DFT results

LiAgNaTaTe4 [P222] / DFT-PBEsol (remark: doubtful) / CBM effective mass: 0.92 m_e
Na2ThSb2 [P-3m1], +2.25% shear strain between [1-100] and [11-20] / DFT-HSE06 (remark: doubtful) / CBM effective mass: 0.55 m_e
CClN [Pmmn], on the lattice of CBrN / HLE17 / CBM effective mass: 1.15 m_e
Zn2CdMg4STe6 [Cm] / DFT-r2SCAN / CBM effective mass: 0.21 m_e
BeO (beryllium oxide) [Fm-3m] / DFT-HSE06 / CBM effective mass: 0.43 m_e
α-boron oxide / GLLB-SC (remark: doubtful: the k-points may have missed a band edge, or a crossing of bands) / CBM effective mass: 1.78 m_e
SO3 [P-421c], at 4 GPa / N12 / CBM effective mass: 0.84 m_e
NaCaScF6 [P3] / DFT-r2SCAN (remark: doubtful) / CBM effective mass: 5.27 m_e